r2SCAN run on Li₆PS₅I (Cc), neutral lithium vacancy, Wyckoff 4a, (x, y, z) = (0.2, 0.32, 0.01), Li-rich chemical potentials finished: formation energy = 3.73 eV
r2SCAN run on KSrNb2O6F (Immm), (001) surface, ending in K over 2 O finished: outer atoms move out from slab middle (K) = -0.38 Å